monoclinic Ga5In2Mg5 (No. 12); r²SCAN; mean Bader basin volume (Mg): 7.4 Å³; mean Bader basin volume (In): 35.4 Å³; mean Bader basin volume (Ga): 26.7 Å³
tetragonal Cd2KRb2Cl7 (No. 139); r2SCAN+rVV10; mean Bader basin volume (Rb): 29.1 Å³; mean Bader basin volume (K): 23.7 Å³; mean Bader basin volume (Cd): 15.1 Å³; mean Bader basin volume (Cl): 32.8 Å³
monoclinic Ac2YK3Se6 (No. 12); r2SCAN+rVV10; mean Bader basin volume (K): 22.0 Å³; mean Bader basin volume (Y): 16.0 Å³; mean Bader basin volume (Ac): 25.7 Å³; mean Bader basin volume (Se): 42.2 Å³
monoclinic W2SnO8 (No. 13); r²SCAN; mean Bader basin volume (Sn): 9.8 Å³; mean Bader basin volume (W): 9.1 Å³; mean Bader basin volume (O): 13.4 Å³
tetragonal MoCs2I2Cl4 (No. 139); r2SCAN+U+rVV10; mean Bader basin volume (Cs): 37.8 Å³; mean Bader basin volume (Mo): 13.4 Å³; mean Bader basin volume (I): 45.8 Å³; mean Bader basin volume (Cl): 31.6 Å³
tetragonal Zn4ZrCa3 (No. 123); r²SCAN; mean Bader basin volume (Ca): 15.1 Å³; mean Bader basin volume (Zr): 18.1 Å³; mean Bader basin volume (Zn): 29.1 Å³
LaPt2Al9 (I41/amd); r²SCAN; mean Bader basin volume (La): 22.8 Å³; mean Bader basin volume (Pt): 34.4 Å³; mean Bader basin volume (Al): 12.6 Å³
hexagonal Zn3GdAs3 (No. 194); r²SCAN; mean Bader basin volume (Gd): 17.7 Å³; mean Bader basin volume (Zn): 15.7 Å³; mean Bader basin volume (As): 28.6 Å³
monoclinic Na2CdS2O8 (No. 15); r²SCAN; mean Bader basin volume (Na): 8.7 Å³; mean Bader basin volume (Cd): 14.0 Å³; mean Bader basin volume (S): 3.5 Å³; mean Bader basin volume (O): 15.4 Å³
Ca2AsN3 (Cmce); r²SCAN; mean Bader basin volume (Ca): 12.3 Å³; mean Bader basin volume (As): 9.2 Å³; mean Bader basin volume (N): 16.2 Å³
hexagonal AuMn2N (No. 194); r²SCAN; mean Bader basin volume (Mn): 10.0 Å³; mean Bader basin volume (Au): 20.9 Å³; mean Bader basin volume (N): 10.8 Å³
Rb3Zn2VF9 (P-3m1); r2SCAN+U; mean Bader basin volume (Rb): 21.7 Å³; mean Bader basin volume (Zn): 8.5 Å³; mean Bader basin volume (V): 10.2 Å³; mean Bader basin volume (F): 13.3 Å³